| Compound | Case | Functional | Remark | Most negative segregation energy from an interstitial site in bulk NiSi2 (negative if segregation is favoured) [eV] |
|---|---|---|---|---|
| interstitial F at the Σ3 (111)[1-10] symmetric tilt grain boundary in fluorite NiSi2 | 1 solute atom per 0.88 nm² | RPBE | not checked against measurements | -1.52 |